First-principles data

When an interstitial N atom (N_i) in β-MoSi2 in P6_222 (atoms exchanged with reservoirs of the pure elements) is calculated with rev-vdW-DF2 with HSE06 band edges (remark: an unsure finite-size correction; a lower state may be missing; not checked against measurements), the defect formation energy at mid-gap is 2.56 eV and the defect charge state q (E_F at midgap) is -1 e.